According to DFT-r2SCAN, Zn3YSb3 in P6_3/mmc has a V/N of 26.2 Å³/atom. According to HISS, InNbO4 in P2/c has a calculated band gap of 5.79 eV. According to DFT-r2SCAN, HgZn2Te3 in P3m1 (+3.6% shear strain between [1-100] and [11-20]) has a lowest ω_opt(Γ) (< 0 if imaginary) of 23.89 cm⁻¹. According to DFT-PBEsol, Sn2Pt2Ba in I4/mmm has an electronic density of states near the Fermi level (within about 0.2 eV) of 0.588 states/eV per atom.